## low quartz (silicon(IV) oxide), Hf dopant on a Si site paired with a N dopant on an O site, charge +2, spin 1/2, about C1 symmetry, nucleus: O with 2 Si at 1.58 to 1.61 Å, 3.46 Å from the atom with the most spin
HSE results
principal component of A(¹⁷O) with the smallest absolute value: 0.66 MHz
¹⁷O HFC principal value Aii (second largest in magnitude): 0.73 MHz
principal component of A(¹⁷O) with the largest absolute value: -6.93 MHz
core-polarization contribution to the ¹⁷O isotropic hyperfine coupling constant: 1.89 MHz

## hydroxylated monoclinic ZrO2(-111), with 4.5 bridging OH per nm², O atom (bonded to C and Si, and to Zr of the surface) of intact adsorbed SiMe3(OMe), coverage 0.75 per nm²
r²SCAN ΔSCF on r²SCAN+rVV10 geometries results
remark: not checked against measurements; a bond of the surface opens
core-level O 1s binding-energy shift (relative to O bonded to C and Si in gaseous SiMe3(OMe)): -0.06 eV
initial-state part of the O 1s shift (relative to O bonded to C and Si in gaseous SiMe3(OMe)): 1.45 eV
final-state (screening) part of the O 1s shift (relative to O bonded to C and Si in gaseous SiMe3(OMe)): -1.51 eV

## amorphous multicomponent oxide with In, Ga and Zn cations in a mole ratio of 2:1:2, O atom (neighbours Ga at 1.85 Å (which has 4 O), Zn at 2.04 Å (4 O), In at 2.07 Å (5 O); 1.38 Å from the defect) at an O vacancy (charge +2; the missing O was bonded to 2 In and 1 Ga; nearest metals Ga at 2.0 Å, In at 2.4 Å, In at 2.4 Å, Zn at 3.1 Å and Ga at 3.3 Å)
r²SCAN with a full core hole results
remark: such values missed their lab check; a learned potential made the glass
E_onset(with defect) − E_onset(without defect) for the same atom's O K-edge absorption: -0.12 eV
defect-induced shift of the same atom's O K-edge absorption centroid: 0.54 eV

## Ru(0001) with 0.25 ML of O in hcp hollows, (2×2), band of the umbrella of CH3 bonded to O (one mode per cell) at the reacting site after the step MeOH → OMe* + H* (MeOH dissociates at a bond to H), 1.0 nm² cell
rev-vdW-DF2 results
remark: such values missed their lab check in r2SCAN+rVV10; the product may have lower forms
wave number (harmonic): 1391 cm^-1

## In-Ga-O in the amorphous phase (In:Ga at. ratio 1:1), O atom (bonded to 1 In and 2 Ga; 2.50 Å from the defect) at interstitial H (charge -1; as a hydroxyl; nearest metals Ga at 2.3 Å, Ga at 2.5 Å, In at 2.6 Å, Ga at 2.6 Å and In at 2.9 Å)
LAK on r²SCAN geometries results
remark: such values missed their lab check; a learned potential made the glass; metals trap two of the electrons, and in HSE06 such forms are almost never as stable as charge +1; includes a lasting rearrangement of the glass
¹⁷O NMR quadrupolar coupling parameter C_Q: 4.61 MHz

## bixbyite In2O3 [Ia-3], Ga on In's site next to a vacancy of In, on the In site with 6 O neighbours at a mean 2.19 Å and the In site with 6 O neighbours at a mean 2.19 Å, net spin 1 μB at charge -2 and 0 μB at charge -3, in a metastable form at charge -3
HISS results
remark: one charge is never the lowest (negative U); such barriers missed their lab check, and real ones can be far lower
classical activation energy for electron capture at charge -2, from the CC diagram: 0.07 eV
Marcus activation energy for electron capture by the defect in charge state -2: 0.06 eV

## 4H-SiC [P63mc], O on C's site next to Si on C's site, 4H polytype, charge +1, spin 1/2, on the hexagonal site of C and the quasi-cubic site of C, about Cs symmetry, nucleus: C with 4 Si at 1.87 to 1.88 Å, 1.87 Å from the atom with the most spin
r²SCAN on HSE06 geometries results
remark: this charge is never the stable one
spin-up minus spin-down electron count in the atom's Voronoi cell: 0.039 electrons

## amorphous multicomponent oxide with In, Ga and Zn cations in a mole ratio of 10:1:1, 13 O atoms (those within 4 Å of the defect) at an O vacancy holding one H (charge +1; as H on metal; the missing O was bonded to 3 In and 1 Ga; nearest metals Ga at 1.9 Å, In at 2.3 Å, In at 2.5 Å, In at 2.8 Å and In at 3.5 Å)
r²SCAN results
remark: not checked against measurements; a learned potential made the glass; without the cell's charged background, about 0.2 eV higher per unit of positive charge
average initial-state O 1s BE shift vs. the same atoms in the defect-free cell: 0.15 eV